Computed values

Within r²SCAN, orthorhombic MoSbAs (Cmc21, No. 36) is found to have a theoretical density of 8.322 g cm⁻³, a mean nearest-neighbour distance of 2.601 Å, a lattice parameter a of 3.362 Å, a lattice parameter b of 12.38 Å, a lattice parameter c of 5.609 Å and a mean bond length between the Sb site and its 5 nearest neighbours of 2.749 Å.